Computed values

## ordered GaTa0.5Nb0.5O4 (Cmmm), at 6 GPa
B3LYP results
calculated smallest direct gap: 3.607 eV

## HP2-silicon disulfide (P21/c)
LDA results
mean electron mass: 0.94 electron masses

## Pt3ZnMgSi (R3m)
PET-OMAD-S (machine-learned potential) results
volume: 15.5 Å³ per atom

## Hf6SnBi2 (P-62m), -1.5% uniaxial strain along [0001]
r²SCAN+D3(BJ) results
density of states within about 0.2 eV of the Fermi level: 0.408 states/eV per atom

## 3R-copper indium oxide, +4.5% shear strain between [1-100] and [11-20]
HSE06 results
mean electron mass: 0.46 electron masses

## ScAuBrI3 (P1)
r²SCAN+D3(BJ) results
remark: doubtful
hole mass (harmonic mean over directions): 1.025 m_e

## Cu4AlInS6 (Cm), +2% uniaxial strain along [001]
HSE06 results
density of states within about 0.4 eV of the Fermi level: 0.410 states/eV per atom
energy relative to the unstrained cell: 1.653 meV/atom
uniaxial stress, positive in tension: 1.447 GPa

## Sn3CuRh (I4mm), on the lattice of RhCuAl3
r²SCAN results
mean distance to the nearest neighbour: 2.578 Å
mean distance from the Sn site to its 10 nearest neighbours: 2.663 Å

## CdSr4S5 (I4/mmm)
r²SCAN results
energy of formation: -2.07 eV per atom

## fcc krypton (Fm-3m)
HSE12 results
remark: doubtful
hole mass (harmonic mean over directions): 1.989 m_e

## FeSi-type cobalt monosilicide, +2% uniaxial strain along [111]
MACE-MPA-0 (machine-learned potential) results
volume: 10.8 Å³ per atom

## InNb3 (P4/mmm)
MACE-MPA-0 (machine-learned potential) results
bulk modulus: 135 GPa

## lutetium(III) telluride (R-3m)
PBEsol+D3 results
hole mass (harmonic mean over directions): 0.271 m_e

## Sc2MoO6 (I-42m)
GW (G₀W₀@HSE06) results
calculated smallest direct gap: 5.605 eV

## TaPd2Au (I4/mmm)
PBEsol results
volume: 15.5 Å³ per atom

## SnRu4Nb3 (R-3m)
PBEsol results
density: 10.67 g/cm³
mean distance to the nearest neighbour: 2.697 Å
lattice constant a: 4.419 Å
lattice constant c: 22.14 Å
mean distance from the Sn site to its 14 nearest neighbours: 2.917 Å

## V2NbC (Cmcm)
PBEsol results
energy of formation: -0.41 eV per atom

## C5H6N2O5 (P-1)
r²SCAN+D3(BJ) results
remark: doubtful
mean electron mass: 6.15 electron masses

## LiNaBi2Se4 (P2/m)
HSE06 results
calculated band gap: 1.69 eV

## SiCP2 (Pmn21)
PBEsol results
volume: 14.3 Å³ per atom

## Ga4Sc2Hf (Immm)
PBEsol results
density: 7.282 g/cm³
mean distance to the nearest neighbour: 2.631 Å
lattice constant a: 3.339 Å
lattice constant b: 4.138 Å
lattice constant c: 18.06 Å
mean distance from the Sc site to its 7 nearest neighbours: 2.823 Å

## PbCoLa (P4/nmm)
LDA results
density of states within about 0.2 eV of the Fermi level: 0.964 states/eV per atom
spin polarisation near the Fermi level: -4.52 %
elastic constant C11: 112.1 GPa
elastic constant C12: 61.82 GPa
elastic constant C13: 42.67 GPa
elastic constant C33: 114.0 GPa

## ordered Zn0.8Hg0.2Se0.2Te0.8 (P1)
MGGAC results
hole mass (harmonic mean over directions): 0.291 m_e

## Ta4CO2N (P4/mmm)
MACE-MPA-0 (machine-learned potential) results
remark: doubtful: it relaxed to a cell whose proportions differ from the given one's by over 8%
elastic constant C44: 54.51 GPa
Poisson's ratio (Hill average): 0.377
longitudinal speed of sound in a polycrystal: 5.725 km/s
transverse speed of sound in a polycrystal: 2.542 km/s
elastic Debye temperature: 380.8 K